clean a-Al₂O₃ slab, F atom (bonded to H, and to Al of the surface; donating an H bond to O) of intact adsorbed HF, coverage 0.90 per nm² | r2SCAN+rVV10 (remark: one small patch, and a learned potential made the glass; at best metastable, as a reacted form is lower) | F–H bond length 1.01 Å | r(F_ads–Al_surf) 2.06 Å | H···A contact length of the donated hydrogen bond (A = O) 1.53 Å | z coordinate relative to the highest non-hydrogen atom of the slab without adsorbate -0.5 Å